Calculated properties

decomposition of Ni(CH2CHCH2)2* to Ni(CH2CHCH2)(CH2CHCH)* + H* over Al/Ni-terminated NiAl(110) in the presence of coadsorbed CH3 (6.4 nm⁻²), A = 0.94 nm² by RPBE//rev-vdW-DF2 (remark: the barrier may be far too high, as the path may not begin at the reactant's lowest pose; it binds differently on the clean surface) → transition-state energy relative to that on the clean surface, both referenced to the gas phase 1.47 eV
an antiparallel bilayer of CdI2-type ZnBr2 on SnS2 sliding from AbC AcB to AbC BaC stacking, sites lettered from the bottom, anions in capitals, strained to a common lattice by rev-vdW-DF2 (remark: not checked against measurements; sensitive to the choice of valence shells) → work of separation of the AbC AcB stacked bilayer 14.96 meV Å⁻², sliding barrier out of AbC AcB stacking 14.42 meV per unit cell, area-normalized sliding barrier from AbC AcB stacking 1.215 meV Å⁻², sliding barrier out of AbC BaC stacking 12.70 meV per unit cell, peak sliding shear stress from the AbC AcB stacking configuration 283 MPa
2H-WS2 in P63/mmc, C on S's site next to a vacancy of W, 2H polytype, at the measured lattice, charge -2, C1 symmetry, local vibrational mode: the 3rd highest of 4 by r²SCAN → ω_harm 532 cm^-1, harmonic frequency with ¹³C substituted for ¹²C at the defect C atom 513 cm^-1
amorphous In-Ga oxide (In:Ga = 3:1), O atom (bonded to 2 In and 1 Ga; 3.11 Å from the defect) at an O vacancy (charge 0; the missing O was bonded to 3 In and 1 Ga; nearest metals Ga at 1.6 Å, In at 2.0 Å, In at 2.3 Å, In at 2.7 Å and Ga at 3.4 Å) by HSE06 on r²SCAN geometries (remark: such values missed their lab check; a learned potential made the glass; it may ionize in a larger cell) → ¹⁷O quadrupole coupling constant (C_Q) 4.27 MHz